Simulation summary

a-InGaZnO (In:Ga:Zn = 2:1:3), In atom (bonded to 6 O; 3.19 Å from the defect) at interstitial H (charge +1; as a hydroxyl; nearest metals Zn at 2.5 Å, Zn at 2.5 Å, Zn at 2.6 Å, In at 2.7 Å and In at 3.2 Å); HSE06 on r2SCAN geometries (remark: such values missed their lab check, which had only other elements; a learned potential made the glass; includes a lasting rearrangement of the glass); ¹¹⁵In NQCC (C_Q): 278 MHz
lone Pt atom adsorbed on Cu(100) with both in-plane lattice constants expanded by 3%; transition-state theory on r2SCAN+rVV10 (remark: not checked against measurements); hop frequency per pathway in the easiest direction at 25 °C: 3.9e-07 s⁻¹; hop frequency per pathway in the easiest direction at 100 °C: 0.0024 s⁻¹; hop frequency per pathway in the easiest direction at 250 °C: 48 s⁻¹; hop frequency per pathway in the easiest direction at 400 °C: 12000 s⁻¹
GaAs (F-43m) with Sc on 6.25% of the Ga sites (1.4×10²¹ cm⁻³), periodic array of neutral dopants, at the undoped r2SCAN lattice, no spin-orbit coupling; TASK on r2SCAN geometries (remark: not checked against measurements); CBM-referenced L-valley energy of the dopant-free host: 0.340 eV; L-valley energy shift with respect to the CB edge due to doping: -0.095 eV
crystalline GaAs (F-43m) containing 6.25 Hg_Ga impurities per hundred Ga sites (1.4×10²¹ cm⁻³), periodic array of neutral dopants, at the undoped r2SCAN lattice, no spin-orbit coupling; r2SCAN (remark: not checked against measurements); M_rms·V_cell for dopant scattering of holes (q = 0.78 Å⁻¹, states 0.29 eV from Ev): 120 eV Å³
reaction SiH2Cl2* → SiHCl2* + H* on Si-terminated CoSi2(111) precovered with 3.4 (EtCp) per nm², 1.49 nm² cell; harmonic transition-state theory on RPBE//rev-vdW-DF2 (remark: the layer has a lower arrangement that the search missed; the barrier may be too high, as the path starts above the reactants' lowest state; DFT didn't follow the whole path); log10 of the reactive sticking probability at 300 °C, assuming no blocking by the layer: -14.2
the aqueous cleavage of the Si-C bond of SiF3-CH2OH (a cluster model of a low-k film, as made or after a plasma) by acid hydrolysis with H3O⁺, 3 further explicit waters, etchant at 1 mol/L, associative path; ωB97M-V/C-PCM//B3LYP-D4 (remark: this method missed its lab check; probably too high, as the hydronium must stay beside the bond); relative Gibbs energy of the pre-reactive complex (25 °C, separated reactants as zero): 39.6 kJ/mol; relative Gibbs free energy of TS1 (Si-O bond forming and 2 H transfers, 25 °C, separated reactants set to zero): 79.1 kJ/mol; Gibbs free energy of the intermediate (adduct) relative to the separated reactants at 25 °C: 59.7 kJ/mol; Gibbs energy of TS II relative to the separated reactants, Si–O bond formation, Si–C bond cleavage and H transfer, 25 °C: 184.7 kJ/mol; relative Gibbs energy of the post-reaction complex (25 °C, separated reactants as zero): -64.6 kJ/mol
bare W(110), C atom (bonded to H, 2 C and Ru; one of 4 alike) of intact adsorbed (2,4-dimethylpentadienyl)(ethylcyclopentadienyl)ruthenium, coverage 0.88 per nm²; PBEsol ΔSCF on r2SCAN+rVV10 geometries (remark: its lab check passed, but had no case like this; partly dissociated, with a bond stretched by over 18%; a charge-transfer final state, so the main line may lie higher); C 1s core-level binding energy (CLBE, Fermi-level reference, aligned to one measured peak): 284.58 eV
HfZrO4 (Pc), Al on Hf's site, net spin 2 μB at charge +1 and 1 μB at charge 0; HSE06 (remark: the same atoms are lower as another defect; from an extrapolated curve; such values missed their lab check); lattice relaxation energy in charge state +1, starting from the relaxed structure of charge state 0: 1.04 eV; electron–phonon coupling strength (Huang–Rhys factor) in charge state +1, from the geometry of charge state 0: 33
one Ar atom on free-standing graphene with one divacancy (V2), at the transition state for passing through; r2SCAN+rVV10 (remark: bonds of the sheet break open; the top is a crossing of two spin states, not a saddle; the spin crossing may be too high); perpendicular distance to the sheet mid-plane: 0.18 Å; off-center distance from the middle of the defect, parallel to the surface: 0.05 Å; Bader charge q on the Ar atom: 0.24 e; distance d(Ar–C) from the guest Ar to the sheet's closest C: 2.01 Å; pore dilation (average lateral displacement of the closest sheet atoms away from the guest species): 0.27 Å; maximum atomic displacement in the sheet: 0.99 Å
breakdown of Co(PF3)3 already adsorbed on cobalt (0001) into Co(PF3)2* and PF3*; harmonic transition-state theory on RPBE//rev-vdW-DF2 (remark: a bond is so stretched that an adsorbate may be little more than its pieces; a ligand is bound by another atom than usual); log10 of the rate constant of the forward reaction in s⁻¹ at 200 °C: 7.5; log10 of the rate constant of the forward reaction in s⁻¹ at 300 °C: 8.3; log10 of the rate constant of the forward reaction in s⁻¹ at 400 °C: 8.9; log10 of the backward rate constant in site⁻¹ s⁻¹ at 300 °C and unit coverages: 6.0
Rh(EtCp)(chd) adsorbed on Rh(211) precovered with 11.2 H per nm², 1.78 nm² cell, chd: 1,3-cyclohexadiene; RPBE//rev-vdW-DF2 (remark: the same calculation in rev-vdW-DF2 missed its lab check on clean surfaces); adsorption energy ΔE_ads (exothermic negative): 0.45 eV
trigonal YOF, Nb_Y; HSE06 (remark: less sure for a partly filled d or f shell; a charge may not be stable; the carriers may be the host's own; the host's gap may be too narrow); (-2/-3) CTL above the VBM: 6.45 eV; (-2/-3) CTL below the CBM: 0.19 eV
baddeleyite (ZrO2), Ta_Zr–Ca_Zr complex, charge 0, spin 1/2, about C1 symmetry, nucleus: Ca with 7 O at 2.25 to 2.41 Å, part of the defect, 2.28 Å from the atom with the most spin; r2SCAN on HSE06 geometries (remark: this charge is never the stable one); eQV_zz/h for ⁴³Ca: 1.54 MHz; local spin population from Voronoi analysis: -0.003 electrons
Fe on Ga's site near the interface of amorphous Al2O3 on amorphous InGaZnO4, 0.4 Å into the amorphous InGaZnO4 from interface 2, at a site bonded to 5 O; HSE06 (remark: one site in one model; one charge is only metastable; the glass itself may hold the carrier); ε(0/-1) − E_VBM, a-InGaZnO4: 2.92 eV; E_CBM(a-InGaZnO4) − ε(0/-1): -0.30 eV; ε(0/-1) − E_VBM, a-Al2O3: 2.79 eV; E_CBM(a-Al2O3) − ε(0/-1): 2.64 eV
MgZn7Se8 (F-43m), interstitial P, an ordered alloy; DD-RSH-CAM (remark: a lower state may be missing; the guest may have taken a host atom's site; this method missed its lab check); (+3/+1) CTL above the VBM: 0.66 eV; (+3/+1) CTL below the CBM: 2.54 eV
w-AlN, Ag_Al, net spin 3 μB at charge +1 and 2 μB at charge 0; DD-r2SCAN (remark: such values missed their lab check); lattice relaxation energy in charge state +1, starting from the relaxed structure of charge state 0: 0.51 eV; electron–phonon coupling strength (Huang–Rhys factor) in charge state +1, from the geometry of charge state 0: 8.3; effective mode energy in charge state +1, one-dimensional +1/0 configuration coordinate: 47 meV; lattice relaxation energy in charge state 0, starting from the relaxed structure of charge state +1: 0.52 eV; electron–phonon coupling strength (Huang–Rhys factor) in charge state 0, from the geometry of charge state +1: 8.3; effective mode energy in charge state 0, one-dimensional +1/0 configuration coordinate: 50 meV